First-principles data

compound, symmetry, system, functional, work function [eV]
(1 1 0) half-Heusler CoNbSn surface, -, 6.2 Å film, PBEsol, 4.39
NiSi2Ti, -, "film, in (100) orientation,, about 8 Å thick (on the ordered crystal's own axes), with Nb for the outermost Ti", r2SCAN, 4.40
(10-10) Hg2Na surface, P6/mmm, 17.9 Å film, revPBE, 2.91
(1 1 0) Heusler MgNi2Sn surface, -, 4.4 Å film, PBE, 3.81